Calculated properties

When the (010) surface of LuBiO4 in C2/c (16.4 Å film) is calculated with PBEsol, the γ<sub>surf</sub> is 1.4 J m-2.